First-principles data

Task: estimate the r2SCAN meta-GGA result for Ti2Co3In (P4/mmm).
Answer: Ti-site V$_{zz}$ 1.79 ×10²¹ V/m², asymmetry parameter of the electric field gradient at Ti 0.00, magnitude of e²qQ/h at the Ti site 10.7 MHz, highest Ti NQR frequency 2.29 MHz, In-site V$_{zz}$ -10.2 ×10²¹ V/m² and asymmetry parameter of the electric field gradient at In 0.00

Q: What does r2SCAN meta-GGA give for tetragonal Pd$_7$Te$_2$Y (I4/mmm, #139)?
A: The Y-site V$_{zz}$ is 0.81 ×10²¹ V/m², the asymmetry parameter of the electric field gradient at Y is 0.00, the Te-site V$_{zz}$ is 5.46 ×10²¹ V/m² and the asymmetry parameter of the electric field gradient at Te is 0.00.

Q: What does r2SCAN meta-GGA give for orthorhombic AgIr$_2$Zn$_3$ (Cmmm, #65)?
A: The Ag-site V$_{zz}$ is 10.8 ×10²¹ V/m² and the asymmetry parameter of the electric field gradient at Ag is 0.20.

Task: estimate the r2SCAN meta-GGA result for tetragonal Ag$_4$AlSr$_2$Zn$_3$ (P$\bar{4}$m2, #115).
Answer: Sr-site V$_{zz}$ 1.27 ×10²¹ V/m², asymmetry parameter of the electric field gradient at Sr 0.35, magnitude of e²qQ/h at the Sr site 9.33 MHz, highest Sr NQR frequency 1.54 MHz, Al-site V$_{zz}$ -1.09 ×10²¹ V/m² and asymmetry parameter of the electric field gradient at Al 0.00

Task: estimate the r2SCAN meta-GGA result for V5Rh6Ga (Immm).
Answer: Ga-site V$_{zz}$ 1.19 ×10²¹ V/m², asymmetry parameter of the electric field gradient at Ga 0.81, magnitude of e²qQ/h at the Ga site 4.91 MHz and highest Ga NQR frequency 2.71 MHz

Task: estimate the r2SCAN+rVV10 result for Bi3ScS6 (R-3).
Answer: Bi-site V$_{zz}$ 9.77 ×10²¹ V/m², asymmetry parameter of the electric field gradient at Bi 0.40, magnitude of e²qQ/h at the Bi site 99.6 MHz and highest Bi NQR frequency 16.4 MHz

Q: What does r2SCAN meta-GGA give for hexagonal As$_3$CaGeRh$_6$ (P$\bar{6}$m2, #187)?
A: The Ca-site V$_{zz}$ is -0.83 ×10²¹ V/m², the asymmetry parameter of the electric field gradient at Ca is 0.00, the magnitude of e²qQ/h at the Ca site is 0.823 MHz, the highest Ca NQR frequency is 0.176 MHz, the Ge-site V$_{zz}$ is -1.23 ×10²¹ V/m² and the asymmetry parameter of the electric field gradient at Ge is 0.00.

Task: estimate the r2SCAN+U+rVV10 result for monoclinic CrCuH$_{12}$N$_4$O$_4$ (C2/c, #15).
Answer: Cu-site V$_{zz}$ -8.89 ×10²¹ V/m², asymmetry parameter of the electric field gradient at Cu 0.01, magnitude of e²qQ/h at the Cu site 47.3 MHz, highest Cu NQR frequency 23.6 MHz, Cr-site V$_{zz}$ -0.55 ×10²¹ V/m² and asymmetry parameter of the electric field gradient at Cr 0.67

Q: What does r2SCAN meta-GGA give for tetragonal Pd$_6$SSnTe (I4mm, #107)?
A: The Sn-site V$_{zz}$ is -3.00 ×10²¹ V/m², the asymmetry parameter of the electric field gradient at Sn is 0.00, the Te-site V$_{zz}$ is -7.37 ×10²¹ V/m², the asymmetry parameter of the electric field gradient at Te is 0.00, the S-site V$_{zz}$ is 2.28 ×10²¹ V/m² and the asymmetry parameter of the electric field gradient at S is 0.00.

Q: What does r2SCAN+rVV10 give for trigonal LaSb$_2$Sr$_2$ (P$\bar{3}$m1, #164)?
A: The La-site V$_{zz}$ is 1.16 ×10²¹ V/m², the asymmetry parameter of the electric field gradient at La is 0.00, the magnitude of e²qQ/h at the La site is 5.76 MHz, the highest La NQR frequency is 1.24 MHz, the Sr-site V$_{zz}$ is 2.01 ×10²¹ V/m² and the asymmetry parameter of the electric field gradient at Sr is 0.00.

Task: estimate the r2SCAN meta-GGA result for monoclinic cesium hydroselenate (P2$_1$/c, #14).
Answer: Cs-site V$_{zz}$ -2.25 ×10²¹ V/m², asymmetry parameter of the electric field gradient at Cs 0.80, magnitude of e²qQ/h at the Cs site 0.186 MHz, highest Cs NQR frequency 0.037 MHz, H-site V$_{zz}$ 2.40 ×10²¹ V/m² and asymmetry parameter of the electric field gradient at H 0.17

Q: What does r2SCAN meta-GGA give for monoclinic O$_6$SbYYb$_2$ (P2$_1$/c, #14)?
A: The Y-site V$_{zz}$ is 3.42 ×10²¹ V/m², the asymmetry parameter of the electric field gradient at Y is 0.43, the Sb-site V$_{zz}$ is -2.35 ×10²¹ V/m², the asymmetry parameter of the electric field gradient at Sb is 0.88, the magnitude of e²qQ/h at the Sb site is 30.9 MHz and the highest Sb NQR frequency is 8.32 MHz.

Q: What does r2SCAN meta-GGA give for monoclinic H$_2$K$_2$Se (C2/c, #15)?
A: The K-site V$_{zz}$ is 0.48 ×10²¹ V/m², the asymmetry parameter of the electric field gradient at K is 0.23, the magnitude of e²qQ/h at the K site is 0.704 MHz, the highest K NQR frequency is 0.355 MHz, the H-site V$_{zz}$ is 3.06 ×10²¹ V/m² and the asymmetry parameter of the electric field gradient at H is 0.00.

Q: What does r2SCAN meta-GGA give for tetragonal BiCa$_2$NZn (P4/mmm, #123)?
A: The N-site V$_{zz}$ is 7.36 ×10²¹ V/m², the asymmetry parameter of the electric field gradient at N is 0.00, the magnitude of e²qQ/h at the N site is 3.64 MHz and the highest N NQR frequency is 2.73 MHz.

Task: estimate the r2SCAN+rVV10 result for C18H17IO3 (P21).
Answer: I-site V$_{zz}$ 104 ×10²¹ V/m², asymmetry parameter of the electric field gradient at I 0.04, magnitude of e²qQ/h at the I site 1730 MHz and highest I NQR frequency 519 MHz

Q: What does r2SCAN meta-GGA give for tetragonal Mn$_4$Pt$_{15}$Sn (P4/mmm, #123)?
A: The Sn-site V$_{zz}$ is 2.36 ×10²¹ V/m² and the asymmetry parameter of the electric field gradient at Sn is 0.00.

Task: estimate the r2SCAN meta-GGA result for orthorhombic B$_6$Mg$_2$Mn (Pbam, #55).
Answer: Mn-site V$_{zz}$ 5.10 ×10²¹ V/m², asymmetry parameter of the electric field gradient at Mn 0.38, magnitude of e²qQ/h at the Mn site 40.7 MHz and highest Mn NQR frequency 11.9 MHz

Task: estimate the r2SCAN+U result for monoclinic AcF$_6$Ni (C2/m, #12).
Answer: Ni-site V$_{zz}$ 14.4 ×10²¹ V/m², asymmetry parameter of the electric field gradient at Ni 0.21, magnitude of e²qQ/h at the Ni site 56.2 MHz, highest Ni NQR frequency 28.3 MHz, Ac-site V$_{zz}$ -19.5 ×10²¹ V/m² and asymmetry parameter of the electric field gradient at Ac 0.77

Q: What does r2SCAN meta-GGA give for monoclinic Au$_6$Y$_2$Zr (C2/m, #12)?
A: The Y-site V$_{zz}$ is 2.09 ×10²¹ V/m², the asymmetry parameter of the electric field gradient at Y is 0.60, the Zr-site V$_{zz}$ is -1.30 ×10²¹ V/m², the asymmetry parameter of the electric field gradient at Zr is 0.77, the magnitude of e²qQ/h at the Zr site is 5.54 MHz and the highest Zr NQR frequency is 1.52 MHz.

Q: What does r2SCAN meta-GGA give for Ca3Zn3Ga2 (Cmcm)?
A: The Ga-site V$_{zz}$ is 4.58 ×10²¹ V/m², the asymmetry parameter of the electric field gradient at Ga is 0.62, the magnitude of e²qQ/h at the Ga site is 18.9 MHz and the highest Ga NQR frequency is 10.1 MHz.

Task: estimate the r2SCAN meta-GGA result for hexagonal AuC$_2$Sc$_4$Zn (P$\bar{6}$m2, #187).
Answer: Zn-site V$_{zz}$ -4.80 ×10²¹ V/m², asymmetry parameter of the electric field gradient at Zn 0.00, magnitude of e²qQ/h at the Zn site 14.2 MHz, highest Zn NQR frequency 4.25 MHz, C-site V$_{zz}$ 0.64 ×10²¹ V/m² and asymmetry parameter of the electric field gradient at C 0.00

Task: estimate the r2SCAN meta-GGA result for orthorhombic Cu$_2$NbS$_4$Tl (Ama2, #40).
Answer: Tl-site V$_{zz}$ -4.19 ×10²¹ V/m², asymmetry parameter of the electric field gradient at Tl 0.24, Nb-site V$_{zz}$ -4.43 ×10²¹ V/m², asymmetry parameter of the electric field gradient at Nb 0.18, magnitude of e²qQ/h at the Nb site 34.2 MHz and highest Nb NQR frequency 5.69 MHz

Q: What does r2SCAN+rVV10 give for rhombohedral Ge$_2$Se$_4$V (R$\bar{3}$m, #166)?
A: The Ge-site V$_{zz}$ is -3.58 ×10²¹ V/m², the asymmetry parameter of the electric field gradient at Ge is 0.11, the magnitude of e²qQ/h at the Ge site is 17.0 MHz, the highest Ge NQR frequency is 2.83 MHz, the V-site V$_{zz}$ is -4.15 ×10²¹ V/m² and the asymmetry parameter of the electric field gradient at V is 0.15.

Task: estimate the r2SCAN+rVV10 result for C7H16F3NO3S (P-1).
Answer: N-site V$_{zz}$ 1.95 ×10²¹ V/m², asymmetry parameter of the electric field gradient at N 0.83, magnitude of e²qQ/h at the N site 0.965 MHz, highest N NQR frequency 0.923 MHz, S-site V$_{zz}$ 2.55 ×10²¹ V/m² and asymmetry parameter of the electric field gradient at S 0.53